Computed values

PBE+D3(BJ) run on ordered Rb₁.₅K₀.₅HgO₂ [Amm2] (remark: doubtful: it includes the strain energy of another functional's geometry) finished: energy of mixing from K2HgO2 and Rb2HgO2 in the I4/mmm structure = 6.052 meV/atom